First-principles data

With HSE06-D3(BJ) on r²SCAN+rVV10 geometries, we obtain for a bilayer of α-In2Se3-type Al2Te3 (fourfold side down) in AbBcA AcCbA stacking (stacking order: bottom → top, anions: uppercase) (remark: not checked against measurements; rough, as the gap is nearly or fully closed; sensitive to the layer spacing, which this method didn't relax) an energy relative to AbBcA BaAcB stacking of 147.13 meV per unit cell. With DFT-LDA, we obtain for a bilayer of α-In2Se3-type Al2Se3 (fourfold side down) in AbBcA CbBaC stacking (stacking order: bottom → top, anions: uppercase) (remark: not checked against measurements; rough, as the gap is nearly or fully closed) an energy relative to AbBcA BaAcB stacking of 2.77 meV per unit cell, an interlayer distance between facing atomic planes of 3.169 Å, an electrostatic potential difference (vacuum above minus vacuum below) of -3242.4 mV, a wavenumber of the rigid-layer shear mode of 13.2 cm⁻¹ and a wavenumber of the rigid-layer breathing mode of 25.2 cm⁻¹.